Simulation summary

free-standing (112) slab of tetragonal (P42/nmc) HfO2 with 8 cation layers, indexed on a 3.6 × 3.6 × 5.2 Å cell, with 1 × (O added as a peroxide) on each face per 36 Å² cell
functional: r²SCAN+rVV10
remark: not checked against measurements
mean bond length in cation layer 1 (counted from the face with the higher vacuum level): 2.095 Å
mean bond length in cation layer 2 (counted from the face with the higher vacuum level): 2.102 Å
mean bond length in cation layer 3 (counted from the face with the higher vacuum level): 2.159 Å
mean bond length in cation layer 4 (counted from the face with the higher vacuum level): 2.126 Å
mean bond length in cation layer 5 (counted from the face with the higher vacuum level): 2.101 Å
mean bond length in cation layer 6 (counted from the face with the higher vacuum level): 2.170 Å

Ru(cyclo[C(C(CH3)2)CHCHC(CH3)CHCH]) adsorbed on Ru(0001)
functional: rev-vdW-DF2
net Bader charge on the adsorbate: -0.36 e
work function change on adsorption (one adsorbate per 1.59 nm²): -1.21 eV
highest harmonic wavenumber of the adsorbate: 3093 cm-1

gas-phase dissociation AlH(OEt) → AlH + OEt
functional: ωB97M-V//ωB97X-D3(BJ)
remark: not checked against measurements; a structure keeps a stray imaginary mode
bond dissociation energy at 0 K: 3.21 eV

pair of neutral Si and Zn atoms in vacuum, lowest electronic state found, relative to the separate atoms
functional: scalar-relativistic LDA
remark: not checked against measurements
interaction energy (1.1 Å apart): 38.48 eV
interaction energy (1.2 Å apart): 25.15 eV
interaction energy (1.3 Å apart): 16.39 eV
interaction energy (1.4 Å apart): 10.44 eV
interaction energy (1.5 Å apart): 6.346 eV
interaction energy (1.6 Å apart): 3.535 eV

N on O's site in amorphous In-Zn oxide (In:Zn = 1:1), charge 0, with N bonded to Zn at 1.89 Å, Zn at 1.97 Å, In at 2.09 Å
functional: DFT-r2SCAN
remark: a learned potential made the glass
Bader charge of that N: -1.07 e

aqueous cleavage of the Si-O bond of Si(OH)3-OGe(OH)3 (a cluster model of SiGe's oxide) by water (helped by H3PO4), 3 further explicit waters, etchant at 1 mol/L, associative path
functional: r²SCAN-D4/SMD//B3LYP-D4
remark: this method missed its lab check
Gibbs energy of the reactant complex relative to the separated reactants (25 °C): 0.2 kJ/mol
Gibbs energy of the first intermediate relative to the separated reactants (adduct, 25 °C): 52.3 kJ/mol
Gibbs energy of the second transition state relative to the separated reactants (2 H transfers, 25 °C): 55.7 kJ/mol
Gibbs energy of the second intermediate relative to the separated reactants (adduct, 25 °C): 58.3 kJ/mol
Gibbs energy of the third transition state relative to the separated reactants (H transfer, 25 °C): 54.0 kJ/mol
Gibbs energy of the third intermediate relative to the separated reactants (adduct, 25 °C): 56.5 kJ/mol

ZrO2, antipolar o-phase (Pbca), Ge on 3.12% of cation sites, 1.56% of O sites vacant and uncompensated, stress-free, one quasi-random Zr31GeO63 cell
functional: r²SCAN+rVV10
remark: not checked against measurements
calculated band gap (counting any defect levels): 2.96 eV

gaseous MoHCl3, name: trichlorohydridomolybdenum
functional: binary-encounter-Bethe (BEB) theory on Hartree-Fock orbitals with an ωB97M-V threshold
remark: not checked against measurements; Hartree-Fock's electronic state may differ from DFT's
electron-impact ionization rate coefficient (Maxwellian electrons, kT = 2 eV): 2.7e-16 m³/s
electron-impact ionization rate coefficient (Maxwellian electrons, kT = 3 eV): 2.3e-15 m³/s
electron-impact ionization rate coefficient (Maxwellian electrons, kT = 5 eV): 1.7e-14 m³/s
electron-impact ionization rate coefficient (Maxwellian electrons, kT = 10 eV): 9.2e-14 m³/s